DFT results

(101) NiPd₃S₄ surface (space group P4₂/m, No. 84), ISPIN = 1
functional: r²SCAN
surface energy: 0.95 J/m2

VMoC (space group P3m1, No. 156)
functional: r²SCAN
shear modulus: 153 GPa
Young's modulus: 383 GPa